formula & method & remark & thermochemical threshold at 0 K [eV] \\
\hline
WBr + Cl⁺ + 2e⁻ channel in the electron ionization of gas-phase WClBr & CCSD(T)//ωB97X-D3(BJ) & not checked against measurements; a ground state's spin is unsure & 17.38 \\
the gas-phase dissociative electron attachment e⁻ + CuF(NH2) → Cu(NH2)⁻ + F & PBE0-D3(BJ)//ωB97X-D3(BJ) & not checked against measurements; the double hybrid and the other functionals disagree & 3.54 \\